* O-covered fcc Rh(100) with one adatom in each (1×1) surface unit cell in an ordered array, primitive 2D unit cell of the surface: r2SCAN + Boltzmann transport (remark: this method missed its lab check; the layer's order was imposed; the layer has no moiré or disorder to scatter from) diffuse scattering fraction 1 - p (0 for specular scattering) 0.372, Δρ·d per surface, thick-film limit 2.48 μΩ cm nm
* hydroxylated rutile SnO2(110) at terminal and bridging OH coverages of 4.7 and 4.7 per nm², reaction O-H* + InCl3 → O-InCl2* + HCl (first ligand exchange), 1.29 nm² surface cell: HSE06-D3(BJ)//r2SCAN+rVV10 (remark: not checked against measurements; other bonds change too; sensitive to the slab's thickness) E_rxn (separated products vs. separated reactants) -0.63 eV, E(adsorbed products) − E(separated reactants), before desorption -0.88 eV, energy of desorption of the gaseous product 0.25 eV
* GaAl7N8 (Cm), Zr on Ga's site, an ordered alloy: r2SCAN with HSE06 band edges (remark: a further charge may be stable; this method missed its lab check) most positive stable charge state 1 e, q_min (lowest stable charge state) 0.00 e
* non-crystalline InGaZnO4 formed by cooling at 270 kelvin per picosecond, O atom (bonded to 1 In, 1 Ga and 1 Zn at 1.86 to 2.06 Å), quenched, defect-free, sample ID 7: HSE06 on r2SCAN geometries (remark: such values missed their lab check; a learned potential made the glass) nuclear quadrupole coupling constant C_Q of ¹⁷O 3.60 MHz
* Cl-covered Si(001)-2×1, reaction Ge2H6(g) + Cl* → GeH3* + GeH3Cl(g) (exchange with a surface group; the two bonds swap partners) at a surface Si atom, 2.36 nm² cell: r2SCAN+rVV10 (remark: other bonds change too; the product isn't quite the equation's) ZPE(separated products) − ZPE(separated reactants) -0.05 eV
* bare TiSi2 (C54) (001), (1,3-cyclohexadiene)(p-cymene)ruthenium adsorbed, 1.57 nm² supercell: rev-vdW-DF2//r2SCAN+rVV10 (remark: not checked against measurements; the adsorbed molecule has a nearly broken bond; the slab has a lower form) energy change on adsorption of the intact molecule (negative if bound) -2.87 eV
* one V atom on free-standing monolayer 1H-WS2 with one W vacancy, where it lands: r2SCAN+rVV10 (remark: this method missed its lab check) out-of-plane distance from the centre plane of the sheet 2.13 Å
* Hf2Si2O5N2 (amorphous), reaction Hf-N + NH3 → Hf-NH2 + H-N of one molecule with one Hf-N bond, at a typical Hf–N linkage of 2.33 Å, target Hf bonded to 6 O and 1 N, leaving N to 1 Si and 3 Hf, with Hf–N–X angles of 90°, 101° and 114°: r2SCAN on r2SCAN+rVV10 geometries (remark: barely checked against measurements; a learned potential made the glass; other bonds change too; probably about 0.2 eV too low, to judge by coupled cluster on molecules; the search is unsure in glasses with a metal; includes a lasting rearrangement of the glass) relative TS energy ΔETS (w.r.t. the gas-phase reactant and guest-free glass) 2.16 eV
* amorphous HfO2 with 6.7×10¹⁴ OH/cm², reaction O-H* + HfCp2Cl2 → O-Hf(C5H5)Cl2* + CpH (HfCp2Cl2 = dichlorobis(cyclopentadienyl)hafnium) at a full inhibitor layer of butanethiol (bound by BuSH + OH* → C4H9S* + H2O; 3.3 per nm²), less one molecule per cell,, 1.19 nm² supercell: ωB97M-V//r2SCAN+rVV10 (remark: not checked against measurements; one patch of a glass that a learned potential made) reaction energy to the adsorbed products, relative to the separated reactants -1.09 eV, reaction energy including product desorption, relative to the separated reactants -0.72 eV
* fluorine diffusion from below toward the Ru(0001) surface, 1.7 F atoms/nm², from its most stable site 2.15 to 4.3 Å deep to that on the surface: BEEF-vdW + harmonic transition-state theory on rescaled rev-vdW-DF2 geometries and vibrations (remark: not checked against measurements) log₁₀[k(200 °C)/s⁻¹] -0.6, log₁₀[k(300 °C)/s⁻¹] 1.8, log₁₀[k(400 °C)/s⁻¹] 3.4
* BN (F-43m), interstitial Ni, charge +2, 2 unpaired electrons: r2SCAN (remark: rough, as a distortion around the defect is nearly unstable) onsite force constant Φii of the nickel atom along any direction 42.9 eV/Å²
* gas-phase dissociative electron attachment e⁻ + TiF4(NMe3) → TiF3(NMe3)⁻ + F: ωB97M-V//ωB97X-D3(BJ) (remark: not checked against measurements; a ground state's spin is unsure; spin-contaminated) Eth (thermochemical, 0 K) 5.28 eV
* amorphous indium-gallium oxide (1:1 In:Ga), O atom (bonded to 2 In and 2 Ga; 2.82 Å from the defect) at an O vacancy (charge 0; the missing O was bonded to 1 In and 2 Ga; nearest metals Ga at 1.6 Å, In at 1.6 Å, Ga at 2.7 Å, Ga at 3.0 Å and In at 3.2 Å): LAK on r2SCAN geometries (remark: such values missed their lab check; a learned potential made the glass) nuclear quadrupole coupling constant C_Q of ¹⁷O -2.31 MHz
* wurtzite GaN with 16.7% Zn and 16.7% Ge on the cation sublattice, zero pressure, one Ga32Zn8Ge8N48 SQS: r2SCAN (remark: not checked against measurements) longitudinal wave velocity along the c axis at constant electric displacement 7.92 km/s
* a-Si3N4 with 4.3 NH2/nm² and 4.3 NH/nm², Mo(CO)6 adsorbed on a full inhibitor layer of butanoic acid (bound by nPrCOOH + NH2* → C4H7O2* + NH3; 4.3 per nm²), 1.16 nm² supercell: ωB97M-V//r2SCAN+rVV10 (remark: not checked against measurements; one patch of a glass that a learned potential made; the slab has a lower form) energy change on adsorption of the intact molecule (negative if bound) -0.58 eV
* substitutional P on a threefold-coordinated Si site with three Si neighbors near the HfO2/Si(001) interface, at a depth of 0.7 Å in Si, measured from interface 2 between its lower (001) face and HfO2: HSE06 (remark: one site in one model) total spin moment in charge state 0 0.00 μ_B, shortest interatomic distance from the P atom to a bonded neighbour, Si, charge state 0 2.287 Å, partial charge of the phosphorus atom from intrinsic atomic orbitals, charge state 0 -0.34 e